(001) Ni2Pt surface (C2/c); r2SCAN; adsorption energy E_ads of O at the r2SCAN level 0.63 eV
Th2N2ClF (R-3m), (0001) surface; r2SCAN+rVV10; E_surf 0.19 J m-2
NiAl7 (Fm-3m), (110) surface, no spin; r2SCAN; E_surf 1.04 J m-2
KHfTa2N4 (P-3m1); PBEsol; ρ_calc 10.91 g/cm3; ΔE vs. competing phases 95 meV atom⁻¹; N(E_F) 0.30 per eV per atom
Ge7V3O20 (Cmmm); r2SCAN+U; formation energy -2.08 eV atom⁻¹
LuCuO2 (P6_3/mmc); DD-RSH-CAM with spin-orbit coupling; computed DD-RSH-CAM direct–fundamental gap difference E_g,dir − E_g 0.39 eV
LaAgO2 (R-3m); r2SCAN; magnetic moment per atom 0.00 Bohr magnetons per atom
KCu3Se2 (P-3m1); r2SCAN; optical dielectric constant calculated with r2SCAN 5.67